Zr3AuC2 (zirconium gold carbide) (#194) / r²SCAN / Zr–C nearest-neighbor distance 2.28 Å / Zr–Au nearest-neighbor distance 2.95 Å
Pd-Pt-Zn compound PdPtZn (#65) / r²SCAN / Pd–Zn nearest-neighbor distance 2.61 Å / Pt–Zn nearest-neighbor distance 2.61 Å
Ni-Ru-Ga compound NiRuGa2 (#123) / r²SCAN / Ni–Ga nearest-neighbor distance 2.55 Å / Ru–Ga nearest-neighbor distance 2.55 Å
CsGdS4 (cesium gadolinium sulfide) (#125) / r2SCAN+rVV10 / first-neighbor distance r(S–S) 2.10 Å / Gd–S nearest-neighbor distance 2.87 Å / Cs–S nearest-neighbor distance 3.57 Å
TlSrCeCl6 (thallium strontium cerium chloride) (#163) / r2SCAN+U / Ce–Cl nearest-neighbor distance 2.78 Å / Sr–Cl nearest-neighbor distance 2.90 Å / Tl–Cl nearest-neighbor distance 3.24 Å
CrHfVO6 (P42nm) / r2SCAN+U / V–O nearest-neighbor distance 1.83 Å / Cr–O nearest-neighbor distance 1.95 Å / Hf–O nearest-neighbor distance 2.03 Å
Y-Sc-Au compound Y3ScAu2 (#26) / r²SCAN / Sc–Au nearest-neighbor distance 2.82 Å / Y–Au nearest-neighbor distance 2.85 Å
CaRhSn (P4/nmm) / r²SCAN / Rh–Sn nearest-neighbor distance 2.67 Å / Ca–Rh nearest-neighbor distance 3.11 Å
Cs2Mg3MoF12 (cesium magnesium molybdenum fluoride) (#12) / r2SCAN+U / Mg–F nearest-neighbor distance 1.93 Å / Mo–F nearest-neighbor distance 1.95 Å / Cs–F nearest-neighbor distance 3.06 Å
Rb2TeF6 (#87) / r²SCAN / Te–F nearest-neighbor distance 2.07 Å / Rb–F nearest-neighbor distance 2.89 Å
lanthanum tantalum oxynitride (#14) / r²SCAN / Ta–N nearest-neighbor distance 1.96 Å / Ta–O nearest-neighbor distance 2.11 Å / La–O nearest-neighbor distance 2.49 Å
RbHg3F7 (rubidium mercury fluoride) (#12) / r²SCAN / Hg–F nearest-neighbor distance 2.23 Å / Rb–F nearest-neighbor distance 2.68 Å
Hf-Zn-Ga compound HfZn2Ga (#123) / r²SCAN / Hf–Ga nearest-neighbor distance 2.80 Å / first-neighbor distance r(Zn–Zn) 2.80 Å
Hf-Co-Pt compound HfCoPt2 (#139) / r²SCAN / Hf–Co nearest-neighbor distance 2.79 Å / first-neighbor distance r(Pt–Pt) 2.79 Å
La3Au2O (lanthanum gold oxide) (#15) / r²SCAN / La–O nearest-neighbor distance 2.30 Å / La–Au nearest-neighbor distance 3.10 Å
Nb5FeRu10B4 (niobium iron ruthenium boride) (#83) / r²SCAN / Ru–B nearest-neighbor distance 2.14 Å / Fe–Ru nearest-neighbor distance 2.57 Å / Nb–Ru nearest-neighbor distance 2.62 Å / Nb–B nearest-neighbor distance 2.64 Å
TiCuZn (P-6m2) / r²SCAN / Cu–Zn nearest-neighbor distance 2.46 Å / first-neighbor distance r(Ti–Ti) 2.62 Å
Zr6RhSe2 (zirconium rhodium selenide) (#189) / r²SCAN / Zr–Rh nearest-neighbor distance 2.64 Å / Zr–Se nearest-neighbor distance 2.87 Å
Ca3Ga2Ge4 (calcium gallium germanide) (#12) / r²SCAN / Ga–Ge nearest-neighbor distance 2.50 Å / first-neighbor distance r(Ge–Ge) 2.57 Å / Ca–Ge nearest-neighbor distance 2.95 Å
Tl5GaCl6 (thallium gallium chloride) (#12) / r2SCAN+rVV10 / Ga–Cl nearest-neighbor distance 3.00 Å / Tl–Cl nearest-neighbor distance 3.13 Å
Mg-Ga-Sn compound MgGaSn2 (#65) / r²SCAN / Ga–Sn nearest-neighbor distance 3.15 Å / Mg–Sn nearest-neighbor distance 3.15 Å
Ce2MnO2S2 (#12) / r²SCAN / Mn–O nearest-neighbor distance 2.01 Å / Ce–O nearest-neighbor distance 2.30 Å / Mn–S nearest-neighbor distance 2.72 Å
Ba3EuBr4F4 (#99) / r2SCAN+rVV10 / Eu–F nearest-neighbor distance 2.55 Å / Ba–F nearest-neighbor distance 2.64 Å / Eu–Br nearest-neighbor distance 3.23 Å / Br–F nearest-neighbor distance 3.24 Å / Ba–Br nearest-neighbor distance 3.35 Å
RhIrAl4 (C2/m) / r²SCAN / first-neighbor distance r(Al–Al) 2.60 Å / Ir–Al nearest-neighbor distance 2.64 Å / Rh–Al nearest-neighbor distance 2.64 Å
Cs4NaPu3O12 (I4/m) / r2SCAN+U / Pu–O nearest-neighbor distance 1.83 Å / Na–O nearest-neighbor distance 2.54 Å / Cs–O nearest-neighbor distance 3.12 Å
Nb3Co8Al (R3m) / r²SCAN / first-neighbor distance r(Co–Co) 2.36 Å / Co–Al nearest-neighbor distance 2.76 Å / Nb–Co nearest-neighbor distance 2.77 Å
Ti-Rh-In compound TiRh4In3 (#139) / r²SCAN / Rh–In nearest-neighbor distance 2.71 Å / Ti–Rh nearest-neighbor distance 2.71 Å
Zr6MnS2 (zirconium manganese sulfide) (#189) / r²SCAN / Zr–Mn nearest-neighbor distance 2.59 Å / Zr–S nearest-neighbor distance 2.78 Å
ZnNi2IrO6 (zinc nickel iridium oxide) (#146) / r2SCAN+U / Ir–O nearest-neighbor distance 1.92 Å / Zn–O nearest-neighbor distance 1.97 Å / Ni–O nearest-neighbor distance 2.00 Å
SrPdPtO6 (P312) / r²SCAN / Pt–O nearest-neighbor distance 1.96 Å / Pd–O nearest-neighbor distance 1.98 Å / Sr–O nearest-neighbor distance 2.52 Å
NaPbBiO3 (sodium lead bismuth oxide) (#11) / r2SCAN+rVV10 / Bi–O nearest-neighbor distance 2.10 Å / Pb–O nearest-neighbor distance 2.23 Å / Na–O nearest-neighbor distance 2.33 Å
Ba3P3N7 (#13) / r²SCAN / P–N nearest-neighbor distance 1.60 Å / Ba–N nearest-neighbor distance 2.72 Å